With HSE12s, we obtain for a (010)-oriented Ag2 Co1 Sc3 surface (Cmmm) (6.8 Å film) a computed energy gap of 0.00 eV.
With r²SCAN, we obtain for C3 Si4 Sn3 (Cm) a length of lattice vector a of 20.27 Å, a b of 3.291 Å, a c lattice constant of 5.077 Å, a crystallographic density Dx of 5.093 g/cm^3, a mean distance to the closest neighbouring atom of 2.083 Å and a lattice parameter β (conventional cell) of 103.8 degrees.
Calculations on P substituting for N (site 2 of 6) in Y2Sc3InN6 (P3m1) (1 in 18) with r²SCAN yield a length of lattice vector a of 3.350 Å, a c lattice constant of 16.21 Å, a mean dopant–neighbour distance over the 6 closest atoms of 2.499 Å and an atomic volume change ΔΩ/Ω0 of 3.265 %.
Calculations on a (100)-oriented Co2 Ni1 Si2 Ti1 surface (Pmn21) (5.4 Å film) with r²SCAN yield a density of states within about 0.2 eV of the Fermi energy of 0.686 states/eV per atom.
With SevenNet-0 (machine-learned potential), we obtain for Ga1 Nb1 O4 (P2/c) an elastic-constant Debye temperature TD of 503.2 K.
With HSE06, we obtain for a Bi dopant on a Ge site in Ge1 Ni5 Si1 (P4/mmm) (1 in 4) a substitution energy E_sub of 1.56 eV.
Calculations on Cu6 Nb1 Te8 W1 (P-4m2) with HSE06 yield a density of states within about 0.4 eV of the Fermi energy of 0.431 states/eV per atom.
With MACE-MPA-0 (machine-learned potential), we obtain for a Rh dopant on a Co site in Co1 Ir1 Si2 Sr1 (I-4m2) (1 in 5) a substitution energy E_sub of -1.05 eV.